{"compound": "LiAl", "space_group": "Fd-3m", "system": "Al on the Li site (Al_{Li})", "method": "r2SCAN meta-GGA", "defect relaxation volume (256-site supercell) [Å³]": 4.4, "shortest defect–Al distance [angstrom]": 2.73, "QTAIM charge of the Al defect atom [e]": -0.31}
{"compound": "amorphous mixed oxide of indium, gallium and zinc in the atomic proportions 4:1:1", "system": "In atom (bonded to 6 O; 3.77 Å from the defect) at an O vacancy holding two H (charge +2; as one H on metal and a hydroxyl; the missing O was bonded to 3 In and 1 Zn; nearest metals Zn at 1.9 Å, In at 2.1 Å, In at 2.2 Å, In at 2.4 Å and In at 3.6 Å)", "method": "r2SCAN meta-GGA", "remark": "not checked against measurements; a learned potential made the glass; without the cell's charged background, about 0.2 eV higher per unit of positive charge; with the core hole its sign may differ", "initial-state ΔBE(In 1s) vs. the In mean in the defect-free film [eV]": 0.71, "In 1s binding energy shift in the initial-state approximation, relative to the same atom without the defect [eV]": 0.56}
{"compound": "gaseous SiF3(SH)", "system": "name: trifluoro(sulfanyl)silane", "method": "ωB97M-V without VV10//ωB97X-D3(BJ)", "remark": "not checked against measurements", "isotropic static electronic polarizability [Å³]": 6.43}
{"compound": "dissociative electron attachment to gas-phase C2F3 yielding F⁻ and CF2C", "system": "parent molecule: trifluorovinyl radical", "method": "B2GP-PLYP-D3(BJ)//ωB97X-D3(BJ)", "remark": "not checked against measurements", "thermodynamic energy threshold E_thr at 0 K [eV]": 1.14}
{"compound": "Ga-Zn-O in the amorphous phase (Ga:Zn at. ratio 5:1)", "system": "Ga atom (bonded to 4 O; 2.86 Å from the defect) at an O vacancy holding one H (charge -1; as H on metal; the missing O was bonded to 2 Ga and 1 Zn; nearest metals Ga at 1.2 Å, Ga at 1.8 Å, Zn at 2.5 Å, Ga at 3.3 Å and Ga at 3.3 Å)", "method": "r2SCAN meta-GGA", "remark": "such values missed their lab check; a learned potential made the glass; metals trap two of the electrons, and in HSE06 such forms are almost never as stable as charge +1", "⁷¹Ga quadrupole coupling constant (C_Q) [MHz]": 28.3, "quadrupolar asymmetry": 0.52}
{"compound": "freestanding HfO2 membrane with (100) faces and 6 cation layers, derived from the polar oIII polymorph (Pca2_1)", "system": "polar axis c, 1×2 cell, bare, doped with 1 Si for Hf per 51 Å² cell, dopants in the outermost cation layer", "method": "r2SCAN+rVV10", "remark": "not checked against measurements; the doped film is only metastable", "mean effective co-ordination number of silicon": 4.0, "avg. bond length (Si) [angstrom]": 1.675, "average atoms-in-molecules (AIM) charge on silicon [e]": 3.18, "change in bond vectors far from the dopant atoms (mean) [angstrom]": 0.02}
{"compound": "amorphous-phase InGaZnO4", "system": "O atom (neighbours Ga at 1.85 Å (which has 4 O), Zn at 2.10 Å (4 O), Zn at 2.14 Å (5 O), In at 2.22 Å (4 O); 2.32 Å from the defect) at an O vacancy (charge 0; the missing O was bonded to 2 In, 1 Ga and 1 Zn; nearest metals In at 2.0 Å, In at 2.1 Å, Ga at 2.4 Å, Zn at 2.4 Å and In at 3.2 Å)", "method": "r2SCAN with a full core hole", "remark": "such values missed their lab check; a learned potential made the glass", "E_onset(with defect) − E_onset(without defect) for the same atom's O K-edge absorption [eV]": -0.21, "O K-edge XAS spectral centroid relative to that of the same atom in the absence of the defect [eV]": -0.47}
{"compound": "clean Si0.75Ge0.25(001)-(2×1)", "system": "reaction Si2H6(g) → Si2H5* + H* (dissociative adsorption) at the two atoms of one dimer (bare Si and bare Si), 2.41 nm² cell", "method": "HSE06-D3(BJ)//r2SCAN+rVV10", "remark": "r2SCAN+rVV10 missed its lab check on barriers; one random arrangement of the alloy", "activation barrier from the adsorbed state [eV]": 0.26, "apparent barrier referenced to separated reactants [eV]": -0.56, "reverse barrier [eV]": 2.06, "energetic span δE, max(E_j − E_i) with state j after state i [eV]": 0.26}